Simulation summary

Q: What does r2SCAN give for Fe4Zr3Hf (P4/mmm)?
A: The unscreened plasma energy of free electrons is 3.78 eV, the least unscreened plasma energy over polarisations is 3.18 eV, the lowest plasmon is 18.29 eV, the sunlight absorbed by an opaque piece is 43 %, the daylight through a 10 nm film is 20 % and the width of hyperbolic range is 0.00 eV.

Task: estimate the r2SCAN result for Pt2PdMn (P4/mmm).
Answer: mean Bader charge (Mn) 1.08 e, mean Bader charge (Pd) -0.11 e and mean Bader charge (Pt) -0.48 e

Q: What does r²SCAN+U give for Np3Cs4Si4O17 (C2/m)?
A: The calculated band gap is 0.44 eV.

Q: What does r2SCAN give for ScWMo (Imma)?
A: The electrons per atom (filled shells, Sc 3d) is 1.7, the band centre from the Fermi level (filled shells, Sc 3d) is -1.23 eV, the electrons per atom (filled shells, W 5d) is 5.0, the band centre from the Fermi level (filled shells, W 5d) is -2.00 eV, the electrons per atom (filled shells, Mo 4d) is 5.4 and the band centre from the Fermi level (filled shells, Mo 4d) is -2.03 eV.

Task: estimate the r2SCAN result for La2Rh3IrSi4 (P-4m2).
Answer: permittivity at 633 nm (ε1) -0.05 and permittivity at 633 nm (ε2) 15

Q: What does r²SCAN+rVV10 give for Bi12Rh4Sr (Im-3) (remark: metallic, and in good metals electrons carry most of the heat)?
A: The bulk over shear modulus is 2.22, the longitudinal sound speed is 3.46 km/s, the transverse sound speed is 1.83 km/s, the mean sound speed is 2.05 km/s, the Debye temperature is 203 K and the minimum lattice thermal conductivity is 0.44 W/(m K).

Task: estimate the r²SCAN+U result for CrCo3Li3O8 (C2/m).
Answer: nearest neighbours (Co–O) 1.89 Å, nearest neighbours (Cr–O) 1.90 Å and nearest neighbours (Li–O) 2.07 Å

Q: What does r2SCAN give for WZn2MgO6 (R3)?
A: The gap slope with pressure is 5.1 meV/GPa, the calculated gap slope with log volume is -0.80 eV, the calculated least direct gap slope with log volume is -0.55 eV and the hydrostatic bulk modulus is 156 GPa.

Q: What does r2SCAN give for PuZnCd2O6 (R3)?
A: The mean electron effective mass is 36.00 m_e.

Task: estimate the r²SCAN + SOC result for C5H9LuN2O8 (C222_1).
Answer: valence spin splitting 10 meV, valence spin splitting coefficient α 0.06 eV Å and conduction spin splitting 0.00 meV

Task: estimate the r2SCAN result for GaCuNiTi (F-43m).
Answer: interband ε2 (0.5 eV) 7.6, interband ε2 (0.75 eV) 38, interband ε2 (1 eV) 43, interband ε2 (1.25 eV) 32, interband ε2 (1.5 eV) 22 and interband ε2 (2 eV) 13

Q: What does r²SCAN+rVV10 give for C27H24FeN2 (P1)?
A: The electron mass (along a) is 2.0 m_e and the electron mass (at 21° from the normal to the ac plane) is 30 m_e.

Task: estimate the r2SCAN result for Y3Au4Al4 (Immm).
Answer: unscreened plasma energy of free electrons 4.54 eV, least unscreened plasma energy over polarisations 3.42 eV, lowest plasmon 12.58 eV, plasmonic quality −ε1/ε2 at 633 nm 0.60, sunlight absorbed by an opaque piece 40 % and daylight through a 10 nm film 46 %

Task: estimate the r²SCAN+rVV10 result for Na2Ni(CN)4·3H2O (P-1).
Answer: mean Bader charge (Na) 0.89 e, mean Bader charge (Ni) 0.77 e, mean Bader charge (C) 0.86 e, mean Bader charge (O) -1.24 e, mean Bader charge (N) -1.48 e and mean Bader charge (H) 0.61 e

Task: estimate the r2SCAN result for monoclinic YKRb2F6.
Answer: electron mass (at 7° from the normal to the ab plane) 0.54 m_e and electron mass (across that direction) 0.55 m_e

Task: estimate the r2SCAN result for RhRuScSi (F-43m).
Answer: wavelength (dip in reflectance) 480 nm and reflectance (dip in reflectance) 37 %